DFT (PBEsol) predicts that orthorhombic MgZn2SSe2 [Cmc21, #36] has an E_f of -0.9 eV/atom.

PET-OMat-S (machine-learned potential) predicts that Ru12Al2In [I4/m] has an E_f of 0.0 eV/atom.